DFT results

Crystal, Case, Method, Remark, Result
Si substituting for Ni at the metastable form of the coincidence interface of Si-terminated NiSi2(111) with O-terminated α-quartz SiO2(0001), "one antisite atom per 0.88 nm², matched at 7:4 surface cells, rotated by 19.1°, SiO2 strained by 2.4% and 2.4%", r2SCAN, "not checked against measurements; an idealized interface, with no sites tried inside the SiO2; the partner has distorted; the clean interface may be only metastable; the fracture surfaces are metastable; the conductor would break within itself first; the bare oxygen-rich face may have a lower form", free-surface segregation energy of an antisite atom from a substitutional site in bulk NiSi₂ to the NiSi₂ fracture surface (negative if bound) -3.84 eV
C substituting for Si at the coincidence interface of Si-terminated NiSi2(111) with Ti-terminated TiN(111), "Γ = 1/0.88 atoms/nm², 7:12 interface supercell, twisted by 10.9°, TiN lattice strained -2.8% and -2.8%", r2SCAN, "not checked against measurements; an idealized interface, with no sites tried inside the TiN; the conductor would break within itself first", segregation energy at the TiN fracture surface relative to substitutional solute in bulk NiSi₂ (negative if favourable) -2.74 eV